r2SCAN+rVV10 predicts that Gd-doped monoclinic ZrO2 (P21/c) with Gd on 6.25% of cation sites and charge-compensating vacancies on 1.56% of O sites (film constrained in plane to the (111) net of the polar phase, biaxially strained by +3%, own lowest-energy orientation, alloy modeled by one Zr30Gd2O63 SQS) has a mean Gd charge state from Bader partitioning, positive for electron loss of 2.20 e, a mean Zr charge state from Bader partitioning, positive for electron loss of 2.68 e and a mean O charge state from Bader partitioning, positive for electron loss of -1.34 e.